Simulation summary

Fe2CN (space group P-42m, No. 111) was studied in DFT-r2SCAN, where its largest atomic moment equals 2.62 μB, its magnetisation equals 0.00 T, its size of the spin polarisation at Fermi level equals 0.00 % and its lead of parallel spins over the best other order equals -117 meV per magnetic atom.